## amorphous InGaZnO<sub>4</sub> quenched at 270 K/ps, O atom (bonded to 1 In, 1 Ga and 1 Zn; 2.89 Å from the defect) at an O vacancy holding two H (charge 0; as two H on metals; the missing O was bonded to 1 In, 1 Ga and 2 Zn; nearest metals Ga at 1.8 Å, Zn at 2.0 Å, In at 2.2 Å, Zn at 2.3 Å and In at 3.6 Å)
r²SCAN results
remark: not checked against measurements; a learned potential made the glass; with the core hole its sign may differ
initial-state contribution to the O 1s binding energy shift from the average over O atoms in the defect-free film: 0.35 eV
initial-state oxygen 1s core-electron binding energy minus that of the same atom without the defect: -0.01 eV